Computed values

Within MACE-MPA-0 (machine-learned potential), tetragonal Ru2PtAgAl (space group I4mm, tetragonal) (+4.5% uniaxial deformation along [110], cell otherwise fixed) is found to have an energy difference ΔE with respect to the unstrained lattice of 22.08 meV atom⁻¹ and a uniaxial stress (tension positive) of 10.04 GPa.

Within revPBE+D3(BJ), monoclinic ordered InP0.25As0.5Sb0.25 (space group Cm, monoclinic) ((001) biaxial strain, ε = -1.5%) is found to have an energy difference ΔE with respect to the unstrained lattice of 3.356 meV atom⁻¹ and a half-trace of the in-plane stress tensor (compression negative) of -1.291 GPa.

Within non-SCC DFTB (tight binding), quartz (SiO2) (space group P3121, trigonal) ((0001) biaxial strain, ε = +2.25%) is found to have an energy difference ΔE with respect to the unstrained lattice of 2.853 meV atom⁻¹ and a half-trace of the in-plane stress tensor (compression negative) of 1.580 GPa.

Within DFT (PBEsol), monoclinic InNbO2S2 (space group P21, monoclinic) ((001) biaxial strain, ε = -1.6%) is found to have an energy difference ΔE with respect to the unstrained lattice of 4.445 meV atom⁻¹ and a half-trace of the in-plane stress tensor (compression negative) of -2.631 GPa.